harmonic transition-state theory on rev-vdW-DF2 gives the adsorbed-state conversion of Ti(NH)F into Ti(HF)N on (100)-oriented TiN with nitrogen/titanium surface termination (remark: this method missed its lab check on barriers; probably too high; no saddle, and the path may rise further; a reactant or product has no intact minimum) a base-10 logarithm of the forward reaction rate constant in s⁻¹ at 200 °C of -15.1, a base-10 logarithm of the forward reaction rate constant in s⁻¹ at 300 °C of -10.0 and a base-10 logarithm of the forward reaction rate constant in s⁻¹ at 400 °C of -6.3.

harmonic transition-state theory on RPBE//rev-vdW-DF2 predicts that the conversion of adsorbed CH2CHCHCH2O and adsorbed oxygen into adsorbed CH2CHCHCHO and adsorbed OH on Rh(111) (remark: a lower path, on which other bonds change too, may exist; only an estimate, as no saddle converged) has a base-10 logarithm of the per-site forward rate constant in s⁻¹ at 200 °C and unit coverages of 1.3, a base-10 logarithm of the per-site forward rate constant in s⁻¹ at 300 °C and unit coverages of 3.4, a base-10 logarithm of the per-site forward rate constant in s⁻¹ at 400 °C and unit coverages of 5.0 and a log₁₀(k_−1/s⁻¹), reverse step, per site with θ = 1 for each reacting adsorbate, T = 300 °C of 0.3.

harmonic transition-state theory on rev-vdW-DF2 gives scission of surface-bound CHC(C)O into surface-bound CCO and CH on Mo(110) (remark: this method missed its lab check on barriers) a base-10 logarithm of the forward reaction rate constant in s⁻¹ at 200 °C of 7.9, a base-10 logarithm of the forward reaction rate constant in s⁻¹ at 300 °C of 8.9, a base-10 logarithm of the forward reaction rate constant in s⁻¹ at 400 °C of 9.5 and a log₁₀(k_−1/s⁻¹), reverse step, per site with θ = 1 for each reacting adsorbate, T = 300 °C of 0.8.

harmonic transition-state theory on rev-vdW-DF2 predicts that the reaction BO* → B* + O* on Ir(211) (remark: this method missed its lab check on barriers; the barrier may be too low, as DFT didn't follow the whole path) has a base-10 logarithm of the forward reaction rate constant in s⁻¹ at 200 °C of -3.6, a base-10 logarithm of the forward reaction rate constant in s⁻¹ at 300 °C of -0.8, a base-10 logarithm of the forward reaction rate constant in s⁻¹ at 400 °C of 1.2 and a log₁₀(k_−1/s⁻¹), reverse step, per site with θ = 1 for each reacting adsorbate, T = 300 °C of 1.3.

harmonic transition-state theory on RPBE//rev-vdW-DF2 gives the reaction Cu(hfac)(vtms)* → Cu(vtms)* + hfac* on Al-terminated θ-CuAl2(001) precovered with 15.9 Al per nm² (1.83 nm² cell, hfac: hexafluoroacetylacetonate, vtms: vinyltrimethylsilane, SiC5H12) (remark: the surface itself rearranges; a bond is so stretched that an adsorbate may be little more than its pieces; an adsorbed state may be short-lived; it may split as it lands; the saddle has no imaginary mode on a rigid slab; may be too fast, as any rise to the separated fragments isn't counted) a base-10 logarithm of the forward reaction rate constant in s⁻¹ at 200 °C of 13.0, a base-10 logarithm of the forward reaction rate constant in s⁻¹ at 300 °C of 12.9 and a base-10 logarithm of the forward reaction rate constant in s⁻¹ at 400 °C of 12.9.

harmonic transition-state theory on RPBE//rev-vdW-DF2 predicts that the reaction SiH4* + Cl* → SiH3* + HCl* on Si-terminated TaSi2(10-12) (remark: only an estimate, as no saddle converged) has a base-10 logarithm of the per-site forward rate constant in s⁻¹ at 200 °C and unit coverages of -1.7, a base-10 logarithm of the per-site forward rate constant in s⁻¹ at 300 °C and unit coverages of 1.1, a base-10 logarithm of the per-site forward rate constant in s⁻¹ at 400 °C and unit coverages of 3.0 and a log₁₀(k_−1/s⁻¹), reverse step, per site with θ = 1 for each reacting adsorbate, T = 300 °C of 5.6.

harmonic transition-state theory on RPBE//rev-vdW-DF2 gives the reaction iPr-dad* → CH3CH(CH3)NCHCHNC(CH3)CH3* + H* on Ni/Si-terminated NiSi(111) (iPr-dad: 1,4-diisopropyl-1,4-diazabutadiene) (remark: the surface itself rearranges) a base-10 logarithm of the forward reaction rate constant in s⁻¹ at 200 °C of 1.0, a base-10 logarithm of the forward reaction rate constant in s⁻¹ at 300 °C of 3.1, a base-10 logarithm of the forward reaction rate constant in s⁻¹ at 400 °C of 4.7 and a log₁₀(k_−1/s⁻¹), reverse step, per site with θ = 1 for each reacting adsorbate, T = 300 °C of 3.2.

harmonic transition-state theory on r²SCAN+rVV10//rev-vdW-DF2 gives the conversion of adsorbed CH3CH(C)NCHC and adsorbed oxygen into adsorbed CH3C(C)NCHC and adsorbed OH on Ni(111) (remark: the same calculation in rev-vdW-DF2 missed its lab check on barriers) a base-10 logarithm of the per-site forward rate constant in s⁻¹ at 200 °C and unit coverages of 6.2, a base-10 logarithm of the per-site forward rate constant in s⁻¹ at 300 °C and unit coverages of 7.4, a base-10 logarithm of the per-site forward rate constant in s⁻¹ at 400 °C and unit coverages of 8.3 and a log₁₀(k_−1/s⁻¹), reverse step, per site with θ = 1 for each reacting adsorbate, T = 300 °C of 1.5.

harmonic transition-state theory on rev-vdW-DF2 predicts that C2H6* → 2 CH3* on Si-terminated NbSi2(10-12) (remark: this method missed its lab check on barriers) has a base-10 logarithm of the forward reaction rate constant in s⁻¹ at 200 °C of -11.2, a base-10 logarithm of the forward reaction rate constant in s⁻¹ at 300 °C of -7.1, a base-10 logarithm of the forward reaction rate constant in s⁻¹ at 400 °C of -4.3, a log₁₀(k_−1/s⁻¹), reverse step, per site with θ = 1 for each reacting adsorbate, T = 300 °C of -11.5 and a log10 of the reactive sticking coefficient at 300 °C of -19.2.

harmonic transition-state theory on optB88-vdW//rev-vdW-DF2 predicts that the H*-assisted removal of one ligand from Ru(acac)2* as Hacac* to leave Ru(acac)* on Ru(10-11) (Hacac: acetylacetone (enol), acac: acetylacetonate) (remark: the same calculation in rev-vdW-DF2 missed its lab check on barriers; only an estimate, as no saddle converged) has a base-10 logarithm of the per-site forward rate constant in s⁻¹ at 200 °C and unit coverages of -5.2, a base-10 logarithm of the per-site forward rate constant in s⁻¹ at 300 °C and unit coverages of -1.8 and a base-10 logarithm of the per-site forward rate constant in s⁻¹ at 400 °C and unit coverages of 0.7.

harmonic transition-state theory on r²SCAN+rVV10//rev-vdW-DF2 gives the reaction Ti(CH3NCH2)(N(CH3)2)2(Cp)* → Ti(N(CH3)2)2(Cp)* + CH3NCH2* on Al-terminated γ-TiAl(110) (remark: the same calculation in rev-vdW-DF2 missed its lab check on barriers; the energy of spin polarization is rev-vdW-DF2's; the program warned about an electronic state; may be too high, as its change with spin is borrowed; the slab's lower magnetic state isn't used) a base-10 logarithm of the forward reaction rate constant in s⁻¹ at 200 °C of 7.3, a base-10 logarithm of the forward reaction rate constant in s⁻¹ at 300 °C of 8.1, a base-10 logarithm of the forward reaction rate constant in s⁻¹ at 400 °C of 8.6 and a log₁₀(k_−1/s⁻¹), reverse step, per site with θ = 1 for each reacting adsorbate, T = 300 °C of -3.7.

harmonic transition-state theory on rev-vdW-DF2 gives F atom transfer from adsorbed SiHF to the Si-terminated C54-TiSi2(111) surface, leaving SiH* (remark: this method missed its lab check on barriers; the surface itself rearranges) a base-10 logarithm of the forward reaction rate constant in s⁻¹ at 200 °C of 4.2, a base-10 logarithm of the forward reaction rate constant in s⁻¹ at 300 °C of 5.6, a base-10 logarithm of the forward reaction rate constant in s⁻¹ at 400 °C of 6.6 and a log₁₀(k_−1/s⁻¹), reverse step, per site with θ = 1 for each reacting adsorbate, T = 300 °C of 8.2.

harmonic transition-state theory on optB88-vdW//rev-vdW-DF2 gives the reaction MoN* → Mo* + N* on Mo/N-terminated β-Mo2N(001) (remark: the same calculation in rev-vdW-DF2 missed its lab check on barriers; the saddle has no imaginary mode on a rigid slab; the barrier may be too low, as DFT didn't follow the whole path) a base-10 logarithm of the forward reaction rate constant in s⁻¹ at 200 °C of 1.4, a base-10 logarithm of the forward reaction rate constant in s⁻¹ at 300 °C of 3.4, a base-10 logarithm of the forward reaction rate constant in s⁻¹ at 400 °C of 4.8 and a log₁₀(k_−1/s⁻¹), reverse step, per site with θ = 1 for each reacting adsorbate, T = 300 °C of 4.9.

harmonic transition-state theory on RPBE//rev-vdW-DF2 gives CCCC(ads) → CCC(ads) + C(ads) on Al-terminated Al3Ti(110) (remark: the surface itself rearranges) a base-10 logarithm of the forward reaction rate constant in s⁻¹ at 200 °C of 7.1, a base-10 logarithm of the forward reaction rate constant in s⁻¹ at 300 °C of 8.2, a base-10 logarithm of the forward reaction rate constant in s⁻¹ at 400 °C of 8.9 and a log₁₀(k_−1/s⁻¹), reverse step, per site with θ = 1 for each reacting adsorbate, T = 300 °C of 0.8.

harmonic transition-state theory on r²SCAN+rVV10//rev-vdW-DF2 gives the SiI2CH2CHCH2* → SiICH2CHCH2* + I* step on the Ni-terminated δ-Ni2Si(100) slab (axes b < a < c) (remark: the same calculation in rev-vdW-DF2 missed its lab check on barriers) a base-10 logarithm of the forward reaction rate constant in s⁻¹ at 200 °C of 12.1, a base-10 logarithm of the forward reaction rate constant in s⁻¹ at 300 °C of 12.2, a base-10 logarithm of the forward reaction rate constant in s⁻¹ at 400 °C of 12.2 and a log₁₀(k_−1/s⁻¹), reverse step, per site with θ = 1 for each reacting adsorbate, T = 300 °C of 9.5.

harmonic transition-state theory on rev-vdW-DF2 predicts that Al–amidinate cleavage in adsorbed [MeC(NMe)2]AlCl yielding surface-bound AlCl and MeC(NMe)2 fragments on Al/Sc-terminated Al3Sc(111) (Me-amd: N,N'-dimethylacetamidinate) (remark: this method missed its lab check on barriers) has a base-10 logarithm of the forward reaction rate constant in s⁻¹ at 200 °C of 7.1, a base-10 logarithm of the forward reaction rate constant in s⁻¹ at 300 °C of 7.8, a base-10 logarithm of the forward reaction rate constant in s⁻¹ at 400 °C of 8.3 and a log₁₀(k_−1/s⁻¹), reverse step, per site with θ = 1 for each reacting adsorbate, T = 300 °C of 10.9.

harmonic transition-state theory on rev-vdW-DF2 predicts that decomposition of surface-bound CH4 to CH3* and H* on Ru/Si-terminated CsCl-type RuSi (110) (remark: this method missed its lab check on barriers) has a base-10 logarithm of the forward reaction rate constant in s⁻¹ at 200 °C of 1.0, a base-10 logarithm of the forward reaction rate constant in s⁻¹ at 300 °C of 2.7, a base-10 logarithm of the forward reaction rate constant in s⁻¹ at 400 °C of 3.8, a log₁₀(k_−1/s⁻¹), reverse step, per site with θ = 1 for each reacting adsorbate, T = 300 °C of 8.3 and a log10 of the reactive sticking coefficient at 300 °C of -8.8.

harmonic transition-state theory on r²SCAN+rVV10//rev-vdW-DF2 gives the elementary step *HCO → *CH + *O on tetragonal-phase MoSi2(110) with mixed Mo/Si termination (remark: the same calculation in rev-vdW-DF2 missed its lab check on barriers) a base-10 logarithm of the forward reaction rate constant in s⁻¹ at 200 °C of 8.5, a base-10 logarithm of the forward reaction rate constant in s⁻¹ at 300 °C of 9.3, a base-10 logarithm of the forward reaction rate constant in s⁻¹ at 400 °C of 9.9 and a log₁₀(k_−1/s⁻¹), reverse step, per site with θ = 1 for each reacting adsorbate, T = 300 °C of -5.1.

harmonic transition-state theory on r²SCAN+rVV10//rev-vdW-DF2 gives the reaction AlH(Me-amd)* → AlH* + Me-amd* on Cu(111) (Me-amd: N,N'-dimethylacetamidinate) (remark: the same calculation in rev-vdW-DF2 missed its lab check on barriers; DFT didn't follow the whole path) a base-10 logarithm of the forward reaction rate constant in s⁻¹ at 200 °C of -0.2, a base-10 logarithm of the forward reaction rate constant in s⁻¹ at 300 °C of 1.8, a base-10 logarithm of the forward reaction rate constant in s⁻¹ at 400 °C of 3.3 and a log₁₀(k_−1/s⁻¹), reverse step, per site with θ = 1 for each reacting adsorbate, T = 300 °C of 11.8.

harmonic transition-state theory on rev-vdW-DF2 predicts that the reaction Ta(NH)Br* → Ta(HBr)N* on N-terminated ε-TaN(10-11) (remark: this method missed its lab check on barriers) has a base-10 logarithm of the forward reaction rate constant in s⁻¹ at 200 °C of -14.4, a base-10 logarithm of the forward reaction rate constant in s⁻¹ at 300 °C of -9.5, a base-10 logarithm of the forward reaction rate constant in s⁻¹ at 400 °C of -6.1 and a common logarithm of the rate constant of the back reaction in s⁻¹ at 300 °C of 9.3.

harmonic transition-state theory on optB88-vdW//rev-vdW-DF2 predicts that the reaction AlH3Cl* → AlH2Cl* + H* on Al/Ni-terminated NiAl(110) (remark: the same calculation in rev-vdW-DF2 missed its lab check on barriers) has a base-10 logarithm of the forward reaction rate constant in s⁻¹ at 200 °C of 12.6, a base-10 logarithm of the forward reaction rate constant in s⁻¹ at 300 °C of 12.7, a base-10 logarithm of the forward reaction rate constant in s⁻¹ at 400 °C of 12.8 and a log₁₀(k_−1/s⁻¹), reverse step, per site with θ = 1 for each reacting adsorbate, T = 300 °C of 11.8.

harmonic transition-state theory on RPBE//rev-vdW-DF2 gives SiBr* + H* → HBr* + Si* on tetragonal WSi2 (112), Si-terminated surface a base-10 logarithm of the per-site forward rate constant in s⁻¹ at 200 °C and unit coverages of -0.2, a base-10 logarithm of the per-site forward rate constant in s⁻¹ at 300 °C and unit coverages of 2.2, a base-10 logarithm of the per-site forward rate constant in s⁻¹ at 400 °C and unit coverages of 3.9 and a log₁₀(k_−1/s⁻¹), reverse step, per site with θ = 1 for each reacting adsorbate, T = 300 °C of 11.9.

harmonic transition-state theory on r²SCAN+rVV10//rev-vdW-DF2 predicts that the splitting of SiH3SiH2SiH2* into SiH2SiH2* and SiH3* on the Mo3Si(110) surface with silicon as the outermost layer (remark: the same calculation in rev-vdW-DF2 missed its lab check on barriers; an adsorbate has partly split) has a base-10 logarithm of the forward reaction rate constant in s⁻¹ at 200 °C of 10.5, a base-10 logarithm of the forward reaction rate constant in s⁻¹ at 300 °C of 10.9 and a base-10 logarithm of the forward reaction rate constant in s⁻¹ at 400 °C of 11.1.

harmonic transition-state theory on RPBE//rev-vdW-DF2 predicts that *AlH2F → *AlH2 + *F on RuAl(100) (Al-terminated) has a base-10 logarithm of the forward reaction rate constant in s⁻¹ at 200 °C of 5.5, a base-10 logarithm of the forward reaction rate constant in s⁻¹ at 300 °C of 6.8, a base-10 logarithm of the forward reaction rate constant in s⁻¹ at 400 °C of 7.7, a log₁₀(k_−1/s⁻¹), reverse step, per site with θ = 1 for each reacting adsorbate, T = 300 °C of 7.5 and a log10 of the reactive sticking coefficient at 300 °C of 0.0.